formula  functional  Hill-averaged shear modulus GH [GPa]  aggregate Young's modulus Y (VRH) [GPa]  C11 [GPa]  C12 [GPa]  C44 [GPa]  expt.
rock-salt AlAs  GFN1-xTB (tight binding)  34.93  92.84  201.6  34.82  17.72  AlAs (F-43m): shear modulus = 42.4 GPa, Young's modulus = 116 GPa